We ran ωB97X-D3(BJ) on the prereaction complex for gas-phase formation of Ti(CH₃O)₃Br and HBr from Ti(CH₃O)₂Br₂ and CH₃OH by protonolysis (in the singlet electronic state) and found that its scissile Ti–Br bond distance is 2.44 Å, its MBO(Ti–Br) for the bond broken during the reaction is 0.87, its scissile H–O bond distance is 0.97 Å, its MBO(H–O) for the bond broken during the reaction is 0.93, its Ti–O distance (bond formed in the reaction) is 2.21 Å and its Mayer bond order for the titanium–oxygen bond established in the course of the reaction is 0.35.